Simulation summary

LaNiSi in I41md, neutral Ni vacancy, 30-atom cell, from the pure elements
functional: PET-OMat-S (machine-learned potential)
defect formation energy: 1.39 eV

ZnSe in I-4m2, In substituting for Zn, under -1% of biaxial strain in the (001) plane, 25% In
functional: DFT (PBE)
unit-cell parameter a: 4.012 Å
cell length c: 6.255 Å
avg. dopant–NN distance (4 neighbors): 2.750 Å
per-atom volume change ΔV/V_0: 7.955 %

InGa3Sb4 in P-43m
functional: DFT (PBEsol)
bulk modulus B: 50 GPa

Au2K10AsP3 in P3m1, trigonal
functional: revPBE
mean atomic volume: 35.5 A^3/atom

(11-20) WNb2CN2 surface in P3m1, trigonal, 5.9 Å slab
functional: r2SCAN meta-GGA
remark: doubtful: it includes the strain energy of another functional's geometry
γ_surf: 3.28 J/m^2

(11-20) Na3Cl2Br surface in P-6m2, hexagonal, 4.0 Å slab
functional: PBE+D3(BJ)
electron affinity: 2.20 eV

Si3GeSn2 in Imm2, orthorhombic
functional: PET-OMAD-S (machine-learned potential)
elastic-constant Debye temperature T_D: 303.7 K

Ga6Te3SeS2, two-dimensional (2D) nanosheet
functional: DFT (PBEsol)
remark: doubtful
VBM depth below vacuum: 4.89 eV